Calculated properties

NaScGeBr₃Cl₃ in P1 was studied in PET-MAD-S 1.6 (machine-learned potential), where its formation energy from the elements equals -1.7 eV per atom. MgAg₂SiS₄ in I4̄ was studied in DFT-PBEsol, where its formation energy from the elements equals -0.7 eV per atom. Hf₂Ti₂CN₂ in Imm2 was studied in DFT-r2SCAN, where its formation energy from the elements equals -1.4 eV per atom. Within DFT-r2SCAN, Zn₅S₂SeTe₂ in C2/m is found to have a formation energy from the elements of -0.4 eV per atom. BaHfSb₂O₈ in C2/m was studied in MACE-MPA-0 (machine-learned potential), where its formation energy from the elements equals -2.3 eV per atom. Within MACE-MPA-0 (machine-learned potential), ZrNb₂Al₂ in P4/mbm is found to have a formation energy from the elements of -0.3 eV per atom. Within DFT-r2SCAN, YNbGa in P4/nmm is found to have a formation energy from the elements of -0.5 eV per atom. Within rVV10, Lu₄C₂SSe in P6̄m2 is found to have a formation energy from the elements of -1.3 eV per atom. Within mBEEF, PdNiCuSn in I-4m2 (remark: doubtful: it includes the strain energy of another functional's geometry) is found to have a formation energy from the elements of -0.3 eV per atom. MgPb₂ZnSe₄ in P4̄2m was studied in DFT-HSE06, where its formation energy from the elements equals -0.7 eV per atom. Within MS2, Sc2CuAg in P4/mmm (remark: doubtful: it includes the strain energy of another functional's geometry) is found to have a formation energy from the elements of -0.3 eV per atom. Within DFT-r2SCAN, CsLiZnSe2 in I-4m2 is found to have a formation energy from the elements of -1.3 eV per atom. Within DFT-HSE06, magnesium germanium diarsenide in I4̄2d is found to have a formation energy from the elements of -0.4 eV per atom. Within SCAN, GeTe3 in P4/mmm is found to have a formation energy from the elements of 0.0 eV per atom. Within GAM, TiZrC in P3m1 is found to have a formation energy from the elements of -0.2 eV per atom. Ba2Ag2S2Se in C2/m was studied in r2SCAN+D3(BJ) (remark: doubtful: it includes the strain energy of another functional's geometry), where its formation energy from the elements equals -1.4 eV per atom.